Simulation summary

monoclinic HfO2 (P21/c), Tc on Hf's site, net spin 2 μB at charge +1 and 3 μB at charge 0 | HISS (remark: the host also self-traps holes; from an extrapolated curve; such barriers missed their lab check, and real ones can be far lower) | classical capture barrier from the configuration-coordinate curves (hole capture at charge 0): 0.13 eV
Pca2_1 Hf0.5Zr0.5O2 (110) slab in vacuum (8 cation layers), polar axis c, Hf and Zr in alternate planes, at -3% biaxial strain, bare | LDA on r²SCAN+rVV10 geometries (remark: not checked against measurements; it may have no barrier to the lower form; only metastable) | surface energy (mean of both faces, relative to the equally strained crystal): 1.96 J/m² | energy relative to the bulk monoclinic (P21/c) phase without strain: 609.6 meV per cation | magnitude of the difference between its faces' vacuum levels: 0.01 eV